Simulation summary

CoK2S2 in Ibam | HSE | electronic permittivity 3.77 | refractive index 1.94 | birefringence 0.251 | reflectance below the gap 0.103 | electronic polarisability 14.4 Å³ per formula unit